DFT results

the gas-phase protolysis Rh(CH2CHCHCH2)Cp + HI → Rh(CH2CHCHCH2)I + CpH
functional: r²SCAN-D4//ωB97X-D3(BJ)
remark: the same calculation in ωB97M-V missed its lab check on activation energies; the saddle lies below the separated products
H(TS) − H(separated reactants) at 298 K on the singlet (S = 0) surface: 45.1 kJ/mol